DFT results

## a-InGaZnO4, Zn atom (neighbours O at 1.91, 1.93, 1.96 and 2.00 Å; nearest metal Zn at 2.96 Å; 6.22 Å from the defect) at interstitial H (charge 0; as H on metal; nearest metals Zn at 1.6 Å, In at 2.0 Å, Zn at 2.5 Å, Zn at 2.7 Å and Ga at 3.0 Å)
DFT (r2SCAN) results
remark: a learned potential made the glass; the structure isn't a minimum in HSE06; the isotropic part lacks core polarization; this form is never the stable one in HSE06
⁶⁷Zn Fermi contact coupling constant: -3.7 MHz
principal value of A(⁶⁷Zn) with the smallest magnitude: -2.7 MHz
zinc-67 principal hyperfine parameter A of intermediate magnitude: -2.9 MHz
⁶⁷Zn hyperfine tensor eigenvalue of greatest magnitude: -5.7 MHz